* electron-impact ion-pair formation from gas-phase TeF5 giving TeF4⁺ and F⁻: ωB97M-V//ωB97X-D3(BJ) (remark: not checked against measurements) 0 K thermochemical threshold energy 10.53 eV
* dissociative attachment process e + SbF2Cl → F + SbFCl⁻ in the gas phase: PBE0-D3(BJ)//ωB97X-D3(BJ) (remark: not checked against measurements; a ground state's spin is unsure) 0 K thermochemical threshold energy 3.08 eV
* dissociative ionization of gaseous ScCl3(PH3) into ScCl2(PH3) + Cl⁺ + 2 e⁻ by electron impact: PBE0-D3(BJ)//ωB97X-D3(BJ) (remark: not checked against measurements) 0 K thermochemical threshold energy 18.14 eV
* gas-phase dissociative ionization e⁻ + GaH2(NMe3) → GaH2 + NMe3⁺ + 2 e⁻: CCSD(T)//ωB97X-D3(BJ) (remark: not checked against measurements) 0 K thermochemical threshold energy 8.83 eV
* fragmentation of gaseous Rh(PF3)3 into Rh(PF3)2 and PF3⁻ upon electron capture: r2SCAN-D4//ωB97X-D3(BJ) (remark: not checked against measurements) 0 K thermochemical threshold energy 1.69 eV
* dissociative electron ionisation of an isolated CoCl3 molecule into CoCl2⁺, atomic chlorine and 2 outgoing electrons: B2GP-PLYP-D3(BJ)//ωB97X-D3(BJ) (remark: not checked against measurements) 0 K thermochemical threshold energy 12.27 eV
* gas-phase dissociative electron attachment e⁻ + Ir(hfac)(cod) → Ir(cod) + hfac⁻, cod: 1,5-cyclooctadiene, hfac: hexafluoroacetylacetonato: ωB97M-V//ωB97X-D3(BJ) (remark: not checked against measurements) 0 K thermochemical threshold energy 1.46 eV
* gas-phase dissociative ionization e⁻ + GaMe2(hfac) → GaMe(hfac)⁺ + CH3 + 2 e⁻, hfac: hexafluoroacetylacetonato: PBE0-D3(BJ)//ωB97X-D3(BJ) (remark: not checked against measurements) 0 K thermochemical threshold energy 9.60 eV